C4H6O3N2 [P212121, #19]
functional: r2SCAN+D4
remark: without LO-TO splitting
highest zone-center phonon frequency: 3208 cm⁻¹

AlPO4 [P21, #4]
functional: r²SCAN
remark: without LO-TO splitting
highest zone-center phonon frequency: 1264 cm⁻¹